{"compound": "AsNb3P2", "space_group": "No. 8", "system": "biaxial ε_∥ = +1%, (010) plane", "method": "r2SCAN", "remark": "doubtful: the average over energy may be far from the value at the Fermi level itself, and can even change the other way", "DOS near E_F (about ±0.4 eV) [states/eV per atom]": 0.263}
{"compound": "AsGa", "space_group": "No. 186", "system": "using the InAs cell parameters", "measured": "unstrained AsGa (cubic, F-43m): bulk modulus 75 GPa", "method": "SevenNet-l3i5+D3(BJ) (machine-learned potential)", "B_0 [GPa]": 19}
{"compound": "Al5As6Ga", "space_group": "No. 25", "method": "GFN1-xTB (tight binding)", "volume per atom [A^3/atom]": 22}
{"compound": "IrO2", "space_group": "P42/mnm", "method": "r2SCAN", "lowest optical phonon frequency at Γ (imaginary shown as negative) [cm^-1]": 179.3}
{"compound": "CrKP2S7", "space_group": "No. 5", "method": "r2SCAN", "total magnetic moment per atom [Bohr magnetons per atom]": 0.3}
{"compound": "Hf2S2SeTe", "space_group": "No. 156", "system": "ε_biax = +2.4% in the (0001) plane, all other strains zero", "method": "PBE+D3(BJ)", "average distance from each atom to its closest neighbor [Å]": 2.631, "shortest bond length from Se to its first coordination sphere [Å]": 2.694, "maximum first-shell bond length around selenium [Å]": 2.698}
{"compound": "Ga2InSb3", "space_group": "No. 156", "method": "PET-OMAD-S (machine-learned potential)", "B_0 [GPa]": 45}
{"compound": "AlInSb2", "space_group": "No. 8", "method": "AM05", "DOS near E_F (about ±0.2 eV) [states/eV per atom]": 0.407}